Simulation summary

the gas-phase dissociation Si(vinyl)F3⁺ → Si(vinyl)F2 + F⁺ was studied in ωB97M-V//ωB97X-D3(BJ) (remark: not checked against measurements), where its ΔE of dissociation at 0 K equals 13.91 eV. Within RPBE, interstitial N in rock-salt TiC [Fm-3m] (in the lowest form on its migration path) (remark: a rival form or path lies close; not checked against measurements) is found to have a relaxation volume ΔV$_{rel}$ of 7.0 Å³. the gas-phase dissociative ionization e⁻ + Sn(allyl)Me3 → Sn(allyl)Me2 + CH3⁺ + 2 e⁻ was studied in ωB97M-V//ωB97X-D3(BJ) (remark: not checked against measurements), where its reaction threshold energy from thermochemistry at 0 K equals 12.69 eV. Within r²SCAN, the Σ29 (423)[11-2] symmetric tilt grain boundary in diamond-cubic C (remark: not checked against measurements) is found to have a work of separation relative to the crystal's relaxed free surfaces of 7.67 J/m^2 and a single-crystal cleavage work parallel to the boundary planes of 11.83 J/m^2. MoO2Cl2 adsorbed on a full inhibitor layer of butylamine (bound by BuNH2 + OH* → C4H10N* + H2O; 3.6 per nm²) on amorphous Al$_2$O$_3$ with 7.2 OH/nm² (simulation cell cross-section 1.11 nm²) was studied in HSE06-D3(BJ)//r2SCAN+rVV10 (remark: not checked against measurements; one patch of a glass that a learned potential made; the slab has a lower form), where its ΔE$_{ads}$ for the molecularly adsorbed state (negative = stable) equals -1.12 eV. An oxygen–gallium divacancy in indium gallium zinc oxide [#10] (cation-ordered structure, O site coordinated by 2 Ga + 2 Zn (mean distance 1.99 Å), total magnetic moment 2 μB for q = +1 and 1 μB for q = 0) was studied in r²SCAN (remark: one charge is never the lowest (negative U); such values missed their lab check), where its relaxation energy in charge state +1, from the equilibrium geometry of charge state 0 equals 0.37 eV, its dimensionless Huang–Rhys coupling constant S for the defect relaxing in charge state +1 from its charge 0 geometry equals 7.8, its effective vibrational quantum ħΩ at charge +1 along the generalized coordinate Q between charge states +1 and 0 equals 28 meV, its relaxation energy in charge state 0, from the equilibrium geometry of charge state +1 equals 0.41 eV, its dimensionless Huang–Rhys coupling constant S for the defect relaxing in charge state 0 from its charge +1 geometry equals 8.5 and its effective vibrational quantum ħΩ at charge 0 along the generalized coordinate Q between charge states +1 and 0 equals 31 meV. the gas-phase reaction Mo(C6H6)(CO)3 → Mo(CO)3 + C6H6 was studied in optB88-vdW//PBE0-D3(BJ) (remark: not checked against measurements), where its ΔH$_r$(T = 298 K) equals 236.3 kJ/mol. A Cl atom (bonded to Si of the surface; Cl-surface Si 2.18 Å) of reacted GeCl4 (split into Cl3Ge (on Ni and Si) and Cl (on Si)) on bare NiSi(010), in the setting Pnma, whose b is the shortest axis (coverage 0.89 per nm²) was studied in r2SCAN ΔSCF on r2SCAN+rVV10 geometries (remark: its lab check passed, but had no case like this; the thin slab distorts; the surface is metastable, as it has a lower form; other products may be lower), where its Cl 2p3/2 BE (vs. E$_F$, one-point calibration to experiment) equals 199.06 eV. Within LAK with a full core hole on r2SCAN geometries, an O atom (neighbours Zn at 1.98 Å (which has 4 O), In at 2.11 Å (5 O), Zn at 2.12 Å (5 O), In at 2.27 Å (6 O)) in amorphous In-Ga-Zn oxide (In:Ga:Zn = 2:2:1) (defect-free, quenched sample 4, 1 eV broadening, energy scale calibrated to ZnO's measured peak) (remark: such values missed their lab check; a learned potential made the glass) is found to have a leading-edge position of the O K-edge XAS at σ$_{abs}$ = 0.25 Mb of 531.31 eV, an absorption-weighted mean photon energy ⟨E⟩ at the O K edge from 528 to 548 eV of 538.59 eV, an energy position of peak 1 of 3 in the O K-edge X-ray absorption near-edge structure of 534.1 eV, an O K-edge absorption peak energy (2nd of 3 peaks) of 537.6 eV and a position of the 3rd of 3 oxygen K-edge X-ray absorption peaks of 542.9 eV. Within r2SCAN+rVV10 with PBEsol's Born charges and ε∞, Ca-doped rock-salt MgO (2 Ca replacing Mg in 16 formula units) (one quasi-random cell, stress-free, space group Fmmm, pseudocubic axes a ≤ b ≤ c, single domain at 0 K and fixed strain) (remark: not checked against measurements; r2SCAN+rVV10 misses the rise in permittivity seen in real (Be,Mg)O films) is found to have a dielectric constant along c between fields of ±1 MV/cm of 11.6, a change in c-axis polarization from 0 to 1 MV/cm of 0.94 μC/cm² and a charged energy density for a c-axis field of 1 MV/cm of 0.47 J/cm³. rock salt Al0.75Sc0.25N with O on 6.25% of the anion sites and compensating vacancies on 2.08% of the cation sites (stress-free, one quasi-random Al35Sc12N45O3 cell) was studied in GGA-PBEsol (remark: not checked against measurements), where its lattice constant a equals 4.168 angstrom. CCHCHCO* dissociation into CHCHC* and CO* on Rh(211) was studied in RPBE//rev-vdW-DF2 (remark: the top lies below the separated reactants or products), where its forward activation barrier from the adsorbed reactant equals -0.13 eV.